DFT results

Mo4C3 (molybdenum carbide) (space group R3m) / r2SCAN meta-GGA / phonon resistivity ρph perpendicular to c at T = 300 K: 38.88 μΩ cm / phonon contribution to the c-axis resistivity at 300 K: 173.2 μΩ cm / λe-ph: 0.742 / electronic mean free path at T = 300 K: 2.453 nm
In2GaTe3 (indium gallium telluride) (space group P-3m1), +1% equibiaxial strain in (0001) / DFT (PBEsol) / phonon resistivity ρph perpendicular to c at T = 300 K: 24.13 μΩ cm / phonon contribution to the c-axis resistivity at 300 K: 24.64 μΩ cm / λe-ph: 0.637 / electronic mean free path at T = 300 K: 5.948 nm
WNb3C3 (tungsten niobium carbide) (space group R3m) / r2SCAN meta-GGA / phonon resistivity ρph perpendicular to c at T = 300 K: 36.25 μΩ cm / phonon contribution to the c-axis resistivity at 300 K: 60.03 μΩ cm / λe-ph: 0.504 / electronic mean free path at T = 300 K: 4.118 nm
intermetallic TiMoIr3Co3 (space group P-4m2) / r2SCAN meta-GGA / phonon resistivity ρph perpendicular to c at T = 300 K: 13.13 μΩ cm / phonon contribution to the c-axis resistivity at 300 K: 20.13 μΩ cm / λe-ph: 0.237 / electronic mean free path at T = 300 K: 9.696 nm
intermetallic Sr5Mg (space group P4/mmm) / DFT (PBEsol) (remark: doubtful) / phonon resistivity ρph perpendicular to c at T = 300 K: 45.97 μΩ cm / phonon contribution to the c-axis resistivity at 300 K: 77.14 μΩ cm / λe-ph: 0.339 / electronic mean free path at T = 300 K: 7.625 nm
Ir5In (space group P-62m) / r2SCAN meta-GGA / phonon resistivity ρph perpendicular to c at T = 300 K: 36.35 μΩ cm / phonon contribution to the c-axis resistivity at 300 K: 25.29 μΩ cm / λe-ph: 0.383 / electronic mean free path at T = 300 K: 4.192 nm
CaAgPtGe2 (space group I-4m2) / r2SCAN meta-GGA / phonon resistivity ρph perpendicular to c at T = 300 K: 34.86 μΩ cm / phonon contribution to the c-axis resistivity at 300 K: 20.75 μΩ cm / λe-ph: 0.701 / electronic mean free path at T = 300 K: 4.972 nm
intermetallic SrYZn (space group P4/nmm) / DFT (PBEsol) (remark: doubtful) / phonon resistivity ρph perpendicular to c at T = 300 K: 121.6 μΩ cm / phonon contribution to the c-axis resistivity at 300 K: 469.0 μΩ cm / λe-ph: 0.862 / electronic mean free path at T = 300 K: 2.144 nm
intermetallic WRu (space group R3) / r2SCAN meta-GGA (remark: doubtful) / phonon resistivity ρph perpendicular to c at T = 300 K: 289.8 μΩ cm / phonon contribution to the c-axis resistivity at 300 K: 354.4 μΩ cm / λe-ph: 1.411 / electronic mean free path at T = 300 K: 1.159 nm
Nb2Co (space group I4/mcm) / r2SCAN meta-GGA / phonon resistivity ρph perpendicular to c at T = 300 K: 46.64 μΩ cm / phonon contribution to the c-axis resistivity at 300 K: 45.23 μΩ cm / λe-ph: 0.525 / electronic mean free path at T = 300 K: 3.078 nm
MoB3 (space group R-3m) / r2SCAN meta-GGA / phonon resistivity ρph perpendicular to c at T = 300 K: 20.25 μΩ cm / phonon contribution to the c-axis resistivity at 300 K: 19.70 μΩ cm / λe-ph: 0.251 / electronic mean free path at T = 300 K: 17.15 nm
intermetallic TaNb2Mo5 (space group I4/mmm) / r2SCAN meta-GGA / phonon resistivity ρph perpendicular to c at T = 300 K: 4.667 μΩ cm / phonon contribution to the c-axis resistivity at 300 K: 4.713 μΩ cm / λe-ph: 0.259 / electronic mean free path at T = 300 K: 17.74 nm
Hf2Ti2N3 (hafnium titanium nitride) (space group I4/mmm) / r2SCAN meta-GGA / phonon resistivity ρph perpendicular to c at T = 300 K: 44.16 μΩ cm / phonon contribution to the c-axis resistivity at 300 K: 39.50 μΩ cm / λe-ph: 0.592 / electronic mean free path at T = 300 K: 4.013 nm
Ta2SiB (space group P63/mmc), on the lattice of Ta2GaB / r2SCAN meta-GGA / phonon resistivity ρph perpendicular to c at T = 300 K: 13.87 μΩ cm / phonon contribution to the c-axis resistivity at 300 K: 18.73 μΩ cm / λe-ph: 0.362 / electronic mean free path at T = 300 K: 9.623 nm
YAgSi (yttrium silver silicide) (space group P63mc), in the unit cell of YAgGe / r2SCAN meta-GGA (remark: doubtful) / phonon resistivity ρph perpendicular to c at T = 300 K: 38.81 μΩ cm / phonon contribution to the c-axis resistivity at 300 K: 127.7 μΩ cm / λe-ph: 0.105 / electronic mean free path at T = 300 K: 25.47 nm
V4GaGeC2 (space group P-6m2) / r2SCAN meta-GGA / phonon resistivity ρph perpendicular to c at T = 300 K: 15.85 μΩ cm / phonon contribution to the c-axis resistivity at 300 K: 55.28 μΩ cm / λe-ph: 0.242 / electronic mean free path at T = 300 K: 7.371 nm